SnSi4Ge5 (Cm), -0.75% uniaxial strain along [010] by DFT-PBEsol → longest center-to-vertex distance in the Sn coordination polyhedron 2.622 angstrom
PtCu3Sn4 (P2/m), +1% biaxial strain in the (010) plane by DFT-PBE → longest center-to-vertex distance in the Sn coordination polyhedron 2.787 angstrom, out-of-plane strain normal to (010) -1.230 %
SnGeO4 (Cmmm), +3% biaxial strain in the (001) plane by DFT-PBEsol → longest center-to-vertex distance in the Sn coordination polyhedron 2.151 angstrom, out-of-plane strain normal to (001) -1.836 %
SnPtS4 (tin platinum sulfide) (P2/m, monoclinic), under 4 GPa pressure by PBE+D3(BJ) → longest center-to-vertex distance in the Sn coordination polyhedron 2.564 angstrom, relative volume change -8.459 %
Ni3AgCu2Sn2 (Cmmm), -0.8% biaxial strain in the (100) plane by DFT-PBE → longest center-to-vertex distance in the Sn coordination polyhedron 2.926 angstrom, out-of-plane strain normal to (100) 0.992 %
Pb2TiSnO6 (lead titanium tin oxide) (Pmm2, orthorhombic), -0.5% isotropic strain within the (001) plane by DFT-PBE → longest center-to-vertex distance in the Sn coordination polyhedron 2.306 angstrom, out-of-plane strain normal to (001) 1.269 %
ZnSnO2 (zinc tin oxide) (Pmm2, orthorhombic), under 2 GPa pressure by PBE+D3(BJ) → longest center-to-vertex distance in the Sn coordination polyhedron 2.261 angstrom, relative volume change -6.936 %
SnSi5 (Imm2), at 1 GPa by DFT-PBEsol → longest center-to-vertex distance in the Sn coordination polyhedron 2.580 angstrom, relative volume change -1.181 %
Zn2HfSnN4 (zinc hafnium tin nitride) (Pc, monoclinic), under 8 GPa pressure by DFT-PBE → longest center-to-vertex distance in the Sn coordination polyhedron 2.064 angstrom, relative volume change -5.096 %
ordered Sn0.2Si0.8 (Cm, monoclinic), +1% isotropic strain within the (010) plane by DFT-PBE → longest center-to-vertex distance in the Sn coordination polyhedron 2.639 angstrom, out-of-plane strain normal to (010) -0.461 %
intermetallic BaSrCa2Sn2 (Pmn21, orthorhombic) by DFT-PBEsol → longest center-to-vertex distance in the Sn coordination polyhedron 3.761 angstrom
Sn2SiGeO8 (Pmmm, orthorhombic) by DFT-PBEsol → longest center-to-vertex distance in the Sn coordination polyhedron 2.056 angstrom
SnCdO2 (tin cadmium oxide) (Cm, monoclinic), -1% isotropic strain within the (010) plane by rev-vdW-DF2 → longest center-to-vertex distance in the Sn coordination polyhedron 2.642 angstrom, out-of-plane strain normal to (010) 0.751 %
SnGeSi4N8 (Pm), -2.4% uniaxial strain along [100] by DFT-PBE → longest center-to-vertex distance in the Sn coordination polyhedron 2.038 angstrom, mean transverse normal strain 0.576 %
MnP-type SnPd, -0.5% isotropic strain within the (010) plane by DFT-PBEsol → longest center-to-vertex distance in the Sn coordination polyhedron 2.797 angstrom, out-of-plane strain normal to (010) 0.699 %
ordered Sn0.4Si0.1Ge0.5 (Imm2, orthorhombic) by DFT-r2SCAN → longest center-to-vertex distance in the Sn coordination polyhedron 2.776 angstrom
intermetallic Ni3Cu3Sn2 (Amm2, orthorhombic), -1.5% isotropic strain within the (001) plane by DFT-PBEsol → longest center-to-vertex distance in the Sn coordination polyhedron 2.719 angstrom, out-of-plane strain normal to (001) 1.681 %
Sn2Si3Ge5 (C2), -2% uniaxial strain along [100] by DFT-PBEsol → longest center-to-vertex distance in the Sn coordination polyhedron 2.633 angstrom, mean transverse normal strain 0.514 %
Ba3Ti2SnO9 (Pmm2), -0.8% uniaxial strain along [100] by DFT-PBE → longest center-to-vertex distance in the Sn coordination polyhedron 2.124 angstrom, mean transverse normal strain 0.257 %
ZrSnGe2Si2N8 (Pm, monoclinic), +3% isotropic strain within the (010) plane by DFT-PBE → longest center-to-vertex distance in the Sn coordination polyhedron 2.089 angstrom, out-of-plane strain normal to (010) -1.261 %
Mn2Ir2SnSi (manganese iridium tin silicide) (Pmn21, orthorhombic), +1% isotropic strain within the (001) plane by DFT-PBE → longest center-to-vertex distance in the Sn coordination polyhedron 2.921 angstrom, out-of-plane strain normal to (001) -0.963 %
CdZnSnO4 (Pmma), +0.8% biaxial strain in the (001) plane by DFT-PBE → longest center-to-vertex distance in the Sn coordination polyhedron 2.184 angstrom, out-of-plane strain normal to (001) -0.895 %
ordered Sn0.5Ge0.5Se (Pmc21, orthorhombic), +2% [100] uniaxial strain by rev-vdW-DF2 → longest center-to-vertex distance in the Sn coordination polyhedron 2.829 angstrom, mean transverse normal strain -0.774 %
intermetallic Ca2AgSn (Amm2, orthorhombic), -1.6% [001] uniaxial strain by DFT-PBEsol → longest center-to-vertex distance in the Sn coordination polyhedron 3.218 angstrom, mean transverse normal strain 0.821 %
Zn2PbSn (Pm), -2% biaxial strain in the (001) plane by DFT-PBE → longest center-to-vertex distance in the Sn coordination polyhedron 3.154 angstrom, out-of-plane strain normal to (001) 2.049 %
SnBi (Cmce) by DFT-PBE → longest center-to-vertex distance in the Sn coordination polyhedron 3.677 angstrom
PbSnO2 (Pma2) by rev-vdW-DF2 → longest center-to-vertex distance in the Sn coordination polyhedron 2.412 angstrom
ordered Sn0.5Ge0.5O (Cmc21, orthorhombic) by rev-vdW-DF2 → longest center-to-vertex distance in the Sn coordination polyhedron 2.472 angstrom
Sn2GeSi3N8 (Pm, monoclinic), -2% isotropic strain within the (001) plane by DFT-PBEsol → longest center-to-vertex distance in the Sn coordination polyhedron 2.079 angstrom, out-of-plane strain normal to (001) 1.464 %
ordered Sn0.125Ge0.875 (Cm, monoclinic), under 0.5 GPa pressure by DFT-PBE → longest center-to-vertex distance in the Sn coordination polyhedron 2.659 angstrom, relative volume change -0.880 %
SnGeSi (Cm, monoclinic), +0.8% isotropic strain within the (100) plane by DFT-PBE → longest center-to-vertex distance in the Sn coordination polyhedron 2.787 angstrom, out-of-plane strain normal to (100) -0.534 %
TaSnPt2Te8 (tantalum tin platinum telluride) (P2/m, monoclinic), +0.75% isotropic strain within the (001) plane by r2SCAN+D3(BJ) → longest center-to-vertex distance in the Sn coordination polyhedron 2.968 angstrom, out-of-plane strain normal to (001) -0.606 %